Computed values

## one H sitting in an O vacancy of amorphous In-Hf oxide having In:Hf = 5:1, 10 sampled electron trap sites, EF at the CBM
HSE06 results
remark: a learned potential made the glass; not checked against measurements
percentage of sites favoring the +1 charge state energetically: 100 %

## V_OH defect (one H inside an O vacancy) in a-Al-Sn-Zn-O with Al:Sn:Zn = 1:2:4, 6 sampled electron trap sites, EF at the CBM
DD-PBE0 results
remark: a learned potential made the glass; not checked against measurements
percentage of sites favoring the +1 charge state energetically: 67 %
percentage of sites favoring the -1 charge state energetically: 33 %

## H at an interstitial site in amorphous In-Sn oxide (In:Sn = 1:1 at. ratio), 12 sampled electron trap sites, EF at the CBM
HSE06 results
remark: a learned potential made the glass; not checked against measurements
percentage of sites favoring the +1 charge state energetically: 100 %

## V_OH defect (one H inside an O vacancy) in a-In-Sn-Zn-O with In:Sn:Zn = 4:1:1, 11 sampled electron trap sites, EF at the CBM
HISS results
remark: a learned potential made the glass; not checked against measurements
percentage of sites favoring the +1 charge state energetically: 100 %